1. O2 adsorbed on bare β-Si3N4(10-10), coverage 0.76 per nm², intact: r2SCAN+rVV10 (remark: a bond of the surface opens) shortest bond from adsorbate O to surface Si 1.69 Å, largest change in O-O bond length on adsorption 0.292 Å
2. OH adsorbed on the Si-terminated Mo<sub>3</sub>Si(110) surface precovered with 17.7 Si atoms/nm², 1.35 nm² cell: rev-vdW-DF2 (remark: the search may have missed a lower arrangement of the layer) shortest bond from adsorbate O to surface Si 1.65 Å, O-H bond length within the adsorbate 0.98 Å